Calculated properties

Task: estimate the DFT-r2SCAN result for NiAl (CsCl prototype), Σ5 (210)[001] symmetric tilt GB, Cl on Al site (area per solute atom of 0.73 nm²) (remark: not checked against measurements).
Answer: min E_seg vs. substitutional solute in bulk NiAl (E_seg < 0: segregation favored) -2.09 eV